DFT results

Within rev-vdW-DF2, the neutral Rb vacancy (VRb) (8-fold site) in AgAsRb₂S₄ (space group P1̄, #2) (32-atom supercell, elemental reference states) (remark: doubtful: it includes the strain energy of another functional's geometry) is found to have a ΔE_f of 3.54 eV.
Neutral Li in an interstitial position (Liᵢ) in Ge₅Si₆Sn (space group Pm, #6) (24-atom supercell, elemental reference states) was studied in PET-OMat-S (machine-learned potential), where its ΔE_f equals -0.02 eV.